At the LDA level, Sc8In2AlGa (space group Imm2) (remark: doubtful: it includes the strain energy of another functional's geometry) shows an energy relative to the composition-weighted average of Sc4InAl and Sc4InGa in their P-6m2 forms of -1.957 meV atom⁻¹.